Ag2AuInSc4 (#166), neutral missing Ag atom, cell size N_atoms = 32 | mBEEF | mean density of states in a window of roughly ±0.4 eV centred on EF: 0.747 states/eV per atom
Au2Cu (#139), Cd at the Au position, 1 of 18 replaced | r2SCAN+rVV10 (remark: doubtful: the cells may differ in a second way, such as a distortion that only some of them made, so their differences needn't come from the stated change) | mean density of states in a window of roughly ±0.4 eV centred on EF: 0.263 states/eV per atom
Ga4InPSb4 (#160) | r2SCAN-L | mean density of states in a window of roughly ±0.4 eV centred on EF: 0.059 states/eV per atom
Nb2Ru3Ni3Al4 (P1) | r2SCAN+rVV10 | mean density of states in a window of roughly ±0.4 eV centred on EF: 0.507 states/eV per atom
SSe3Y4 (#221), La at the Y position (next to 6 Se), 1 of 16 replaced | r2SCAN (remark: doubtful: the average over energy may be far from the value at the Fermi level itself, and can even change the other way) | mean density of states in a window of roughly ±0.4 eV centred on EF: 0.494 states/eV per atom
HfP4Zr3 (#156) | r2SCAN | mean density of states in a window of roughly ±0.4 eV centred on EF: 0.291 states/eV per atom
NbRh7 (Fm-3m) | r2SCAN | mean density of states in a window of roughly ±0.4 eV centred on EF: 1.016 states/eV per atom
NiPdSe2 (Pnnm) | r2SCAN | mean density of states in a window of roughly ±0.4 eV centred on EF: 0.610 states/eV per atom | PdSe–NiSe mixing energy (P63/mmc endmembers as reference): 15.92 meV/atom
Mo7Nb (#123), W at the Mo position (site 1 of 4), 1 of 28 replaced | HSE06 | mean density of states in a window of roughly ±0.4 eV centred on EF: 0.393 states/eV per atom
Ti5ZnAl2 (C2/m), Cd substituting for Al, 1 in 8 | LDA | mean density of states in a window of roughly ±0.4 eV centred on EF: 1.030 states/eV per atom
Se3TeTiZr (#156), Hf at the Ti position, 1 of 4 replaced | HSE06+D3(BJ) (remark: doubtful) | mean density of states in a window of roughly ±0.4 eV centred on EF: 0.139 states/eV per atom
Bi2PdSn6 (#157), neutral missing Sn atom (2-fold site), cell size N_atoms = 27 | r2SCAN | mean density of states in a window of roughly ±0.4 eV centred on EF: 0.457 states/eV per atom
tungsten digermanide (WGe2) (#62) | BEEF-vdW | mean density of states in a window of roughly ±0.4 eV centred on EF: 0.140 states/eV per atom
NiPd7 (#225), Co at the Ni position, 1 of 4 replaced | r2SCAN | mean density of states in a window of roughly ±0.4 eV centred on EF: 1.193 states/eV per atom | spin polarization near EF: -45.34 % | largest atomic spin magnetic moment: 2.311 μ_B
LuMgNi9Y (#160) | vdW-DF-cx | mean density of states in a window of roughly ±0.4 eV centred on EF: 1.078 states/eV per atom | largest atomic spin magnetic moment: 0.004 μ_B
Au4PdSr (#187), neutral missing Au atom (6-fold site), cell size N_atoms = 36 | vdW-DF3-opt2 (remark: doubtful) | mean density of states in a window of roughly ±0.4 eV centred on EF: 0.257 states/eV per atom